r2SCAN meta-GGA gives Cu3FeSb2 [#122] a net magnetization of 0.00 μB per atom.
r²SCAN+U gives Fe2Ba3O7 [#139] (remark: the magnetic order is undecided) a net magnetization of 0.67 μB per atom.
r2SCAN meta-GGA gives Os2Yb [#194] a net magnetization of 0.14 μB per atom.
r2SCAN meta-GGA gives RhNbP [#62] a net magnetization of 0.00 μB per atom.
r²SCAN+U predicts that VNbCrO6 [#102] has a net magnetization of 0.44 μB per atom.
DFT (PBE) predicts that Na2OHBr [#11] has a net magnetization of 0.00 μB per atom.
r²SCAN+rVV10 gives TaHfBiS6 [#146] a net magnetization of 0.00 μB per atom.
r²SCANh predicts that Be4CaO5 [#5] has a net magnetization of 0.00 μB per atom.
r2SCAN meta-GGA gives ZnRbBr3 [#221] a net magnetization of 0.00 μB per atom.
r2SCAN meta-GGA predicts that Li2NiW2O8 [P-1] has a net magnetization of 0.00 μB per atom.
r2SCAN meta-GGA predicts that ZnPt3Sc2 [#123] has a net magnetization of 0.00 μB per atom.
HSE06 hybrid DFT gives HfRb2F6 [#87] a net magnetization of 0.00 μB per atom.
r²SCAN+D4 predicts that NbI2Br2 [#71] has a net magnetization of 0.00 μB per atom.
r²SCAN+rVV10 gives Tl2PS3 [#2] a net magnetization of 0.00 μB per atom.
r2SCAN meta-GGA predicts that Li2ScVSn2 [P-3m1] has a net magnetization of 0.00 μB per atom.
r2SCAN meta-GGA gives WSr3O6 [#14] a net magnetization of 0.00 μB per atom.
r2SCAN meta-GGA predicts that TiO2 [R-3m] has a net magnetization of 0.00 μB per atom.
DFT (PBE) predicts that Cd2Nd [#227] (remark: 4f moments left out) has a net magnetization of 0.00 μB per atom.
PBE0 predicts that CaCO3 [#40] has a net magnetization of 0.00 μB per atom.
r2SCAN meta-GGA predicts that ordered Rb0.5Na0.5Sn [#14] has a net magnetization of 0.00 μB per atom.
r2SCAN meta-GGA gives Tl2O [#166] a net magnetization of 0.00 μB per atom.
r2SCAN meta-GGA gives TiBeBaO4 [#147] a net magnetization of 0.00 μB per atom.
DFT (PBE) predicts that BeCo [#221] has a net magnetization of 0.18 μB per atom.
DFT (PBEsol) gives Pd2P2O7 [#12] a net magnetization of 0.00 μB per atom.